DFT results

CaBi2O4 (C2/c), Bi interstitial
functional: r2SCAN with HSE06 band edges
charge-state transition level (+3/+2) referenced to the VBM: 2.02 eV
charge-state transition level (+3/+2) under the CBM: 1.65 eV
charge-state transition level (−1/−3) referenced to the VBM: 3.16 eV
charge-state transition level (−1/−3) under the CBM: 0.51 eV

monoclinic HfO2 (P21/c), C on O's site next to interstitial F
functional: PBE0
remark: C_O–F_i(+1) can rearrange into a lower defect; C_O–F_i can rearrange into a lower defect
charge-state transition level (+1/0) referenced to the VBM: 3.59 eV

CdGaPS (R3m), Ga-site Si
functional: DD-RSH-CAM
charge-state transition level (+1/0) referenced to the VBM: 2.36 eV
charge-state transition level (+1/0) under the CBM: 0.02 eV

marrite (AgPbAsS3), S-site N, site 4e at 0.38 0.72 0.64
functional: r2SCAN with HSE06 band edges
charge-state transition level (+1/0) referenced to the VBM: 0.22 eV
charge-state transition level (+1/0) under the CBM: 1.87 eV
charge-state transition level (0/−1) referenced to the VBM: 0.42 eV
charge-state transition level (0/−1) under the CBM: 1.66 eV